Calculated properties

crystal, symmetry, method, electron occupation of the 3p subshell per sulfur atom, DOS-weighted average of E − E_VBM over occupied S 3p states [eV]
C16H11N5S2, P-1, r2SCAN+rVV10, 3.7, -3.78